Computed values

Within GGA-PBE, Vac(O) (q = 0) (next to 1 Ti) in orthorhombic SnTiBa2O6 (Amm2, orthorhombic) (30-atom cell, from the pure elements) (remark: doubtful: it includes the strain energy of another functional's geometry) is found to have a formation enthalpy of 5.3 eV. Vac(O) (q = 0) (site 1 of 6) in monoclinic ZnBe5O6 (Cm, monoclinic) (36-atom cell, from the pure elements) was studied in r²SCAN, where its formation enthalpy equals 8.0 eV. Within MACE-MPA-0+D3(BJ) (machine-learned potential), Vac(O) (q = 0) (site 1 of 4) in monoclinic Si3CO8 (C2, monoclinic) (24-atom cell, from the pure elements) is found to have a formation enthalpy of 5.6 eV. Within LDA, Vac(Zr) (q = 0) in tetragonal HfZrO4 (I-4m2, tetragonal) (30-atom cell, from the pure elements) (remark: doubtful: it includes the strain energy of another functional's geometry) is found to have a formation enthalpy of 18.7 eV. Sb(i) (q = 0) in trigonal Ga2InAsSb2 (P3m1, trigonal) (24-atom cell, from the pure elements) was studied in PET-MAD-S 1.6 (machine-learned potential), where its formation enthalpy equals 3.4 eV. Vac(N) (q = 0) (site 2 of 2) in phenacite-type Ge3N4 (28-atom cell, Ge-rich) was studied in GGA-PBE (remark: doubtful: it includes the strain energy of another functional's geometry), where its formation enthalpy equals 2.4 eV. Within LDA, Cu(i) (q = 0) in trigonal SnTiS2Se2 (P3m1, trigonal) (24-atom cell, from the pure elements) (remark: doubtful: it includes the strain energy of another functional's geometry) is found to have a formation enthalpy of -0.4 eV. Within r²SCAN, Vac(Al) (q = 0) in cubic AlCo4Ti (F-43m, cubic) (24-atom cell, from the pure elements) (remark: doubtful: the cells may be in different spin or electronic states, so their differences needn't come from the stated change) is found to have a formation enthalpy of 0.3 eV.